Task: estimate the HSE06 hybrid DFT result for InGa$_3$S$_4$Te$_2$ [Cm, no. 8] (remark: doubtful: it includes the strain energy of another functional's geometry).
Answer: formation energy referenced to the I41md phases of Ga$_2$S$_2$Te and In$_2$S$_2$Te 0.481 meV per atom